Formula; Symmetry; System; expt.; Theory; Calculated largest eigenvalue gap in the neighborhood of the Fermi level [eV]; Calculated energy of the lowest unoccupied state relative to the highest occupied state [eV]
orthorhombic tridymite (SiO2); C222_1; neutral vacant O site (Va_O) (site 2 of 3), 36-atom supercell; undoped SiO2 (quartz, P3121): band gap = 9.0 eV (approximate); DFT (PBE); 5.378; 5.378